First-principles data

compound & symmetry & case & expt. & theory & remark & result \\
\hline
ordered ScGa0.5Al2.5 & Pmmm & - & - & DFT-r2SCAN & - & resistivity at 300 K of a square wire 8 nm wide in r2SCAN, with any correction for spin-orbit coupling 25.2 μΩ cm; Drude lifetime of the electrons at 300 K in r2SCAN, with any correction for spin-orbit coupling 19.1 fs; phonon-limited resistivity at 77 K by Ziman's formula 0.66 μΩ cm; plasma energy in r2SCAN, with any correction for spin-orbit coupling 5.83 eV; rise of the phonon-limited resistivity with temperature at 300 K in r2SCAN, with any correction for spin-orbit coupling 0.402 % per K; ratio of the highest to the lowest resistivity by direction in r2SCAN, with any correction for spin-orbit coupling 1.13 \\
Mg2SnGeN4 & Pmn21 & - & - & DD-RSH-CAM with spin-orbit coupling & - & computed band gap 3.28 eV \\
CdSi7As2 & I-4m2 & - & - & DFT-HSE06 & - & computed least direct gap 0.40 eV \\
CaHgSi & F-43m & temperature: 300 & - & Boltzmann equation in PET-MAD, on a structure that the potential relaxed and DFT didn't & - & mean lattice thermal conductivity at 300 K by the Boltzmann equation in a learned potential 0.95 W/(m K); lattice thermal conductivity in its best direction at 300 K by the Boltzmann equation in a learned potential 0.95 W/(m K); lattice thermal conductivity in its worst direction at 300 K by the Boltzmann equation in a learned potential 0.95 W/(m K); ratio of the best direction's lattice thermal conductivity to the worst's at 300 K by the Boltzmann equation in a learned potential 1.00; mean lattice thermal conductivity with one isotope of each element at 300 K by the Boltzmann equation in a learned potential 0.97 W/(m K); mean width of the phonons, as a share of their frequency, at 300 K by the Boltzmann equation in a learned potential 5.36 % \\
CaDy14ZrSe6S18 & C2 & gap: G0W0, wavelength: 589, thickness: 500 & - & DFT-r2SCAN & 4f levels left out & computed Kane energy of the transition across the least direct gap 0.00 eV \\
BaAu2SnS4 & I222 & - & - & r²SCAN's bands fitted to HSE06's (with spin-orbit coupling) & - & band gap of the bands used, in HSE06 with spin-orbit coupling 1.46 eV \\
CuCoO2 delafossite & - & temperature: 300, grain: 20, mass of: Co, mass: 27.0 & - & Boltzmann equation in the hybrid HSE06, with Co's mass set to 27 & - & share of the lattice thermal conductivity that is tunnelling between modes at 300 K by the Boltzmann equation in HSE06, with one element's mass changed 0.09 %; share of the heat-carrying phonons' scattering that is by four-phonon collisions at 300 K by the Boltzmann equation in HSE06, with one element's mass changed 10.6 %; free path beyond which half of the heat is carried at 300 K by the Boltzmann equation in HSE06, with one element's mass changed 134.6 nm; lattice thermal conductivity along a at 300 K by the Boltzmann equation in HSE06, with one element's mass changed 138.25 W/(m K); lattice thermal conductivity along b at 300 K by the Boltzmann equation in HSE06, with one element's mass changed 138.25 W/(m K); lattice thermal conductivity along c at 300 K by the Boltzmann equation in HSE06, with one element's mass changed 109.94 W/(m K) \\
Ta2CuZn3 & P63/mmc & - & - & DFT-r2SCAN & the magnetic order is undecided & largest atomic moment 0.16 μB; magnetisation 0.07 T; size of the spin polarisation at Fermi level 43 %; lead of parallel spins over the best other order 2 meV per magnetic atom \\
Li6La3Bi3Te4O24 & I4132 & - & - & DFT-HSE06 & - & computed band gap 4.72 eV \\
NiSc4N4 & I4/mmm & - & - & DFT-r2SCAN & - & density 4.70 g/cm³; energy above competing phases 72 meV/atom; cohesive energy 6.30 eV/atom; states at Fermi level 0.08 per eV per atom \\
ZrSi2 & Cmcm & - & Young's modulus = 234.8 GPa (orthorhombic) & DFT-r2SCAN & - & shear modulus 101 GPa; Young's modulus 241 GPa \\
ScBeAsS & P3m1 & temperature: 300, grain: 20 & - & r²SCAN+rVV10 & - & lattice thermal conductivity in its best direction at 300 K by the Boltzmann equation in r2SCAN 19.33 W/(m K); mean lattice thermal conductivity with one isotope of each element at 300 K by the Boltzmann equation in r2SCAN 18.60 W/(m K); share of the heat-carrying phonons' scattering that is by four-phonon collisions at 300 K by the Boltzmann equation in r2SCAN 6.4 %; free path beyond which half of the heat is carried at 300 K by the Boltzmann equation in r2SCAN 65.4 nm; lattice thermal conductivity along a at 300 K by the Boltzmann equation in r2SCAN 19.33 W/(m K); lattice thermal conductivity along b at 300 K by the Boltzmann equation in r2SCAN 19.33 W/(m K) \\
AuIn3Te5 & R3 & element: Au & - & r²SCAN+rVV10, harmonic & - & root-mean-square displacement of Au along one axis at 298 K by r2SCAN 0.184 Å \\
Zr6TeS17 & Pm & - & - & r²SCAN+rVV10 & - & volume 21.6 Å³/atom \\
CaY3Te4 & Pm-3m & wavelength: 555, thickness: 200 & - & DFT-PBEsol & - & yellowness b* -18; chroma C* 18; share of sunlight that a flat surface absorbs 53 %; transmittance of daylight through a film 200 nm thick 6 %; width of the hyperbolic range of photon energy 0.00 eV; contrast of the reflectance between polarisations at 555 nm 0 points \\
Cs5Co9CuAs10 & P4/n & - & - & DFT-r2SCAN & the magnetic order is undecided & magnetic moment 0.13 μB/atom \\
PtGe2(331) surface & Fm-3m & - & - & DFT-r2SCAN & - & work function 4.66 eV \\
ZnIn(AsO4)F2 & Pna21 & - & - & DFT-r2SCAN & - & density 5.35 g/cm³; energy above competing phases 6 meV/atom; cohesive energy 4.14 eV/atom \\
NiPtS2Br2 & P-3m1 & temperature: 300 & - & Boltzmann equation in the hybrid HSE06+D3 & without scattering by spins & mean lattice thermal conductivity at 300 K by the Boltzmann equation in HSE06 28.08 W/(m K); lattice thermal conductivity in its worst direction at 300 K by the Boltzmann equation in HSE06 1.25 W/(m K); ratio of the best direction's lattice thermal conductivity to the worst's at 300 K by the Boltzmann equation in HSE06 33.26 \\
Y2BiS & R-3m & - & - & DFT-r2SCAN & - & volume 26.0 Å³/atom \\
WBSe3 & R-3m & - & - & r²SCAN+rVV10 & - & density 7.60 g/cm³; energy above competing phases 6 meV/atom; cohesive energy 5.02 eV/atom \\
B2O3NH3 & P1 & - & - & DFT-r2SCAN & - & magnetic moment 0.00 μB/atom \\
Fe3Al7N10 & R3m & (10-11) surface & - & DFT-r2SCAN & may be polar & surface energy 2.34 J/m2 \\
V3BeN & Cmcm & spin-orbit: if heavy & - & anisotropic Eliashberg theory in r²SCAN & - & superconducting temperature by anisotropic Eliashberg theory in r2SCAN, with any correction for spin-orbit coupling 0.7 K \\